Calculated properties

Crystal	System	Theory	Remark	Band position (harmonic approximation) [cm-1]
(101) surface of α-cristobalite SiO<sub>2</sub> with 4.9 Q³ silanols/nm²	loss peak (mostly the O-H stretch of weakly hydrogen-bonded OH bonded to Si; the highest in wavenumber of 3 such) in the infrared difference spectrum (after less before, reacting groups only, field normal to the surface, 20 cm-1 line width) of the step O-MoOCl3* + H2O → O-MoOCl2(OH)* + HCl (earlier: MoOCl4 binds at O-H and loses Cl as HCl), 1.6 nm² cell	r2SCAN+rVV10	such values missed their lab check in r2SCAN+rVV10; the product may have lower forms	3789